Computed values

Within BEEF-vdW, Sn substituting for Ge in Cu2ZnGeTe4 (space group I-42m) (1 in 4) is found to have a substitution energy of -0.27 eV.
tetragonal YCu2O4 (space group I4_1/a) was studied in HSE06, where its largest spin moment on one atom equals 0.642 μB.
A sheet of monoclinic Sc2BiSbTe6 (space group Pm) (2 layers) was studied in r2SCAN+D3(BJ) (remark: doubtful: the gap is so narrow that the bands may be crossed or inverted), where its calculated smallest direct gap equals 0.156 eV.
Within HSE06, the (11-20) facet of rhombohedral Sr2BiI (space group R-3m) (7.3 Å film) is found to have an ionization energy of 3.69 eV.
Within DD-r2SCANH, substitutional iodine on the sulfur site in tetragonal germanium(IV) sulfide (GeS2) (space group I-42d) (1 in 20) (remark: doubtful) is found to have a calculated widest gap near the Fermi level of 1.871 eV. In the lab, undoped GeS2 (phase not stated) shows a band gap of 3.4 eV.
Within HSE06, monoclinic aluminium niobate (AlNbO4) (space group C2/c) is found to have a calculated widest gap near the Fermi level of 4.258 eV and a calculated gap between filled and empty levels of 4.258 eV.
Within r2SCAN, a (100) film of TiPd (about 11 Å thick, with Ni for the outermost Pd) is found to have a work function of 4.01 eV.
Hf4SnC2Bi (space group P-6m2) was studied in LDA (remark: doubtful), where its density of states within about 0.4 eV of the Fermi level equals 0.400 states/eV per atom.
Within PBEsol, substitutional molybdenum on the strontium site in monoclinic strontium dialuminate (SrAl4O7) (space group C2/c) (1 in 4) (remark: doubtful) is found to have a calculated widest gap near the Fermi level of 2.056 eV. Measurements on SrAl4O7 (C2/c) find an optical gap of 5.11 eV (powder, doped with 15% Dy3+, combustion synthesis, UV absorption).
Within PBEsol, the (010) surface of Pb5Sn2S7 (space group P-1) (13.0 Å film) is found to have a surface energy of 0.29 J/m2.
Within HSE06, substitutional calcium on the rubidium site in orthorhombic RbKAgP (space group Amm2) (1 in 8) is found to have a calculated widest gap near the Fermi level of 1.687 eV and a calculated gap between filled and empty levels of 0.000 eV.
orthorhombic Ba2Bi2LiAgS2Se4 (space group Amm2) was studied in r2SCAN, where its hole mass (harmonic mean over directions) equals 0.407 m_e and its energy of mixing from BaBiLiSSe2 and BaBiAgSSe2 in the Cmcm structure equals -1.524 meV/atom.
Within r2SCAN, the (0 0 1) facet of orthorhombic La2PtPd2 (space group Immm) (8.0 Å film) is found to have a mean distance to the nearest neighbour of 2.865 Å, a distance between the film's outermost nuclei of 7.127 Å and a shortest distance between two atoms of 2.820 Å.
The (110) surface of Ti4IrAu (space group P4/mmm) (8.6 Å film) was studied in HSE06, where its work function equals 4.06 eV.
Within HSE06, monoclinic ScCuSe2 (space group C2/m) is found to have a volume of 21.1 Å³/atom.
Within HSEsol, a neutral Rh-on-Ag antisite in Rh2AgGa2 (space group P4/mbm) (30-atom cell) is found to have a density of states within about 0.4 eV of the Fermi level of 0.324 states/eV per atom.